DFT results

Calculations on VNbO4 in Cmmm with LDA yield a density of states within about 0.2 eV of the Fermi level of 0.587 states/eV per atom, a spin polarisation near the Fermi level of 81.88 % and a largest spin moment on one atom of 1.463 μB.
With PBE+U, we obtain for orthorhombic Ca5TiMn4O15 in Pmm2 a formation energy of -2.6 eV per atom.